{"compound": "antiperovskite Mn4N", "space_group": "Pm-3m", "method": "r2SCAN+DMFT at 600 K with a fixed double counting", "resistivity's change with a tenth of the assumed scattering rate [%]": 0.00, "paramagnet's power factor at 600 K by DMFT [μW/(cm K²)]": 0.0, "paramagnet's electronic thermal conductivity at 600 K by DMFT [W/(m K)]": 6.7}
{"compound": "FeNiB₂", "space_group": "Amm2", "system": "double counting: fixed, bands: r2scan, kelvin: 600", "method": "r2SCAN+DMFT at 600 K with a fixed double counting", "resistivity's change with a tenth of the assumed scattering rate [%]": 32, "paramagnet's electronic thermal conductivity at 600 K by DMFT [W/(m K)]": 12.7}
{"compound": "CoMoN2", "space_group": "P63/mmc", "system": "double counting: following, bands: r2scan, kelvin: 600", "method": "r2SCAN+DMFT at 600 K", "resistivity's change with a tenth of the assumed scattering rate [%]": 35, "paramagnet's electronic thermal conductivity at 600 K by DMFT [W/(m K)]": 6.9}
{"compound": "SrLaNiO4", "space_group": "I4mm", "system": "double counting: following, bands: r2scan, kelvin: 600", "method": "r2SCAN+DMFT at 600 K", "resistivity's change with a tenth of the assumed scattering rate [%]": 32, "paramagnet's electronic thermal conductivity at 600 K by DMFT [W/(m K)]": 5.3}